Formula; System; Theory; Remark; Minimum W–N bond length [Å]; Maximum bond distance r_max(W–N) [Å]; W–Ru bond length to the surface [Å]; Vertical distance above the highest heavy atom of the adsorbate-free surface [Å]
clean Ru(0001); W atom (bonded to 4 N, and to Ru of the surface) of intact adsorbed W(NtBu)2(NMe2)2, coverage = 0.63/nm2; r2SCAN+rVV10; "partly dissociated, with a bond stretched by over 18%; at best metastable, as a reacted form is lower"; 1.90; 2.36; 2.35; 2.1